DFT results

crystal	symmetry	system	theory	result
Ti2HfMoSi4	Pmm2	at 6 GPa	DFT-PBE	longest distance from Si to its first shell of neighbours 2.962 Å; change in volume -4.932 %
Ni2GeSi	P21	+1.2% equibiaxial strain in (001)	DFT-PBEsol	longest distance from Si to its first shell of neighbours 2.898 Å; strain normal to the (001) plane -1.648 %
SnSi3C2Ge2	Pmm2	+1.6% equibiaxial strain in (001)	DFT-r2SCAN	longest distance from Si to its first shell of neighbours 2.312 Å; strain normal to the (001) plane -2.752 %
Ni4GeSi3	Pm	uniaxial [001] strain of +1.6%	DFT-PBE	longest distance from Si to its first shell of neighbours 2.739 Å; mean transverse strain -0.548 %
PtPdGeSi	P21/m	+0.5% equibiaxial strain in (100)	DFT-r2SCAN	longest distance from Si to its first shell of neighbours 2.590 Å; strain normal to the (100) plane -0.474 %
SnGeSi2O8	Pm	-1.5% biaxial strain in the (001) plane	DFT-PBEsol	longest distance from Si to its first shell of neighbours 1.835 Å; strain normal to the (001) plane 1.604 %
GeSi2O6	C2	-1% biaxial strain in the (001) plane	DFT-r2SCAN	longest distance from Si to its first shell of neighbours 1.624 Å; strain normal to the (001) plane 0.363 %
W2MoSi6	C222	-1.2% biaxial strain in the (100) plane	DFT-PBEsol	longest distance from Si to its first shell of neighbours 2.672 Å; strain normal to the (100) plane 0.616 %
CoIr2NiSi4	Pm	12 GPa	DFT-PBE	longest distance from Si to its first shell of neighbours 2.706 Å; change in volume -6.992 %
SiCO4	Cmmm	-	PBE+D3(BJ)	longest distance from Si to its first shell of neighbours 1.668 Å
Si5GeN8	Pm	-0.75% biaxial strain in the (001) plane	DFT-PBE	longest distance from Si to its first shell of neighbours 1.764 Å; strain normal to the (001) plane 0.537 %
orthorhombic tridymite (SiO2)	C2221	+1% equibiaxial strain in (100)	DFT-PBE	longest distance from Si to its first shell of neighbours 1.627 Å
SnSi5	C2/m	+3% equibiaxial strain in (100)	DFT (LDA)	longest distance from Si to its first shell of neighbours 2.595 Å; strain normal to the (100) plane -1.393 %
Zr2TiPtSi4	Pm	+1% equibiaxial strain in (100)	DFT-r2SCAN	longest distance from Si to its first shell of neighbours 3.023 Å; strain normal to the (100) plane -0.872 %
SnGe2Si3N8	C2/m	uniaxial [100] strain of +3.6%	DFT-PBEsol	longest distance from Si to its first shell of neighbours 2.025 Å; mean transverse strain -0.655 %
TiZr2NbSi4	Pmmm	-	DFT-PBEsol	longest distance from Si to its first shell of neighbours 3.046 Å
Ge3Si3N8	C2	-2.4% uniaxial strain along [001]	DFT (LDA)	longest distance from Si to its first shell of neighbours 1.753 Å; mean transverse strain 0.851 %
GeSiN2O	Cm	uniaxial [001] strain of +1.2%	DFT-PBEsol	longest distance from Si to its first shell of neighbours 1.745 Å; mean transverse strain -0.132 %
Pt2GeSi	Pmn21	-	DFT-PBE	longest distance from Si to its first shell of neighbours 2.637 Å
SnGeSi	Pmm2	uniaxial [001] strain of +1.5%	DFT-r2SCAN	longest distance from Si to its first shell of neighbours 2.594 Å; mean transverse strain -0.405 %
YbScSi2	Amm2	-0.75% biaxial strain in the (100) plane	DFT-PBE	longest distance from Si to its first shell of neighbours 2.425 Å; strain normal to the (100) plane 0.363 %
SnSi4Ge5	Imm2	-	DFT-r2SCAN	longest distance from Si to its first shell of neighbours 2.428 Å
W3Ge2Si4	Fmm2	-1.6% equibiaxial strain in (010)	DFT-r2SCAN	longest distance from Si to its first shell of neighbours 2.688 Å; strain normal to the (010) plane 0.550 %
SnSi3O8	C2	+2% equibiaxial strain in (001)	DFT-PBE	longest distance from Si to its first shell of neighbours 1.641 Å; strain normal to the (001) plane -0.120 %
orthorhombic NiSi	Pnma	10 GPa	DFT-PBEsol	longest distance from Si to its first shell of neighbours 2.615 Å; change in volume -4.839 %
Mg2GeSiN4	Pc	uniaxial [100] strain of -1%	DFT (LDA)	longest distance from Si to its first shell of neighbours 1.765 Å; mean transverse strain 0.230 %
GeSiO4	C2	uniaxial [100] strain of -1.5%	DFT-PBE	longest distance from Si to its first shell of neighbours 1.647 Å; mean transverse strain 0.428 %
Ti3NiSi4	Pm	7.5 GPa	DFT-PBEsol	longest distance from Si to its first shell of neighbours 2.859 Å; change in volume -4.828 %
orthorhombic SiS2	Ibam	+0.8% biaxial strain in the (001) plane	PBE+D3(BJ)	longest distance from Si to its first shell of neighbours 2.142 Å; strain normal to the (001) plane -0.007 %
HfMoSi	Pnma	-	DFT-PBEsol	longest distance from Si to its first shell of neighbours 2.879 Å
Ni4Sn3Si	Pm	+1.5% equibiaxial strain in (010)	DFT-r2SCAN	longest distance from Si to its first shell of neighbours 2.488 Å; strain normal to the (010) plane -2.156 %
RuCoNiSi6	Imm2	+1% equibiaxial strain in (001)	DFT-PBE	longest distance from Si to its first shell of neighbours 2.993 Å; strain normal to the (001) plane -1.084 %